DFT results

1. Zr2N2S (space group P-3m1), +2.4% biaxial strain in the (11-20) plane: DFT-PBEsol mean electron effective mass 0.42 electron masses
2. Zn2In2O5 (space group P63/mmc): PBEsol+D3 mean electron effective mass 0.14 electron masses
3. Cd₄Bi₆ICl (space group C2, no. 5): DFT-r2SCAN mean electron effective mass 0.26 electron masses
4. LaLuO₃ (space group P2₁/m, no. 11): DFT-PBEsol mean electron effective mass 1.35 electron masses
5. KLaZrTiO₆ (space group P2/m, no. 10): WC (remark: doubtful) mean electron effective mass 0.70 electron masses
6. LaLuAl2O6 (space group P-3m1), +1.5% biaxial strain in the (11-20) plane: DFT-PBE mean electron effective mass 0.38 electron masses
7. LaScAl2O6 (space group P-3m1): DFT-r2SCAN mean electron effective mass 2.33 electron masses
8. SnSi₅C₆ (space group P3m1, no. 156), under biaxial strain of -0.8% in the (0001) plane: TPSS mean electron effective mass 0.47 electron masses